Calculated properties

Crystal	Case	Theory	Remark	Core-level Ti 2p3/2 binding energy (from the Fermi level, calibrated to one measured line) [eV]
bare TiN(100)	surface Ti atom (bonded to 5 N, and to N of the adsorbate; 0.1 Å above the adsorbate-free surface's top heavy atom; one of 4 alike) beside the adsorbed product of the step Hf(NMe2)3* → Hf(NMe2)2* + NMe2* (earlier: Hf(NMe2)4 dissociates at its bond to NMe2), coverage 0.86 per nm²	r2SCAN ΔSCF on r2SCAN+rVV10 geometries	its lab check passed, but had no case like this; the program warned about the relaxation's electronic state; its calibration, in a metal, may not carry over; the product may have lower forms	454.86
pristine C54 TiSi₂(001)	surface Ti atom (bonded to 8 Si, and to N of the adsorbate; 0.1 Å above the adsorbate-free surface's top heavy atom) beside reacted HfCp(NMe2)3 (split into C6H18HfN3 (on Si and Ti) and C5H5 (on Ti)), at a coverage of 0.64/nm²	RPBE ΔSCF on r2SCAN+rVV10 geometries	its lab check passed, but had no case like this; the thin slab distorts; the surface is metastable, as it has a lower form; its calibration, in a metal, may not carry over; other products may be lower	453.95